According to HSE06, Fe1 Li2 Ni1 O4 in #119 has a largest local magnetic moment (spin contribution) of 3.857 Bohr magnetons.